First-principles data

We ran r2SCAN on Sr2Pd2Pt2P3 in I-4m2 and found that its magnetic moment is 0.0 μB/atom.
When Cs2GeS3 in C2/m is calculated with r²SCAN+rVV10, the magnetic moment is 0.0 μB/atom.
We ran r²SCAN+D4 on beta-O2Sb in C2/c and found that its magnetic moment is 0.0 μB/atom.
When GeO8TiZr2 in I-4 is calculated with r2SCAN, the magnetic moment is 0.0 μB/atom.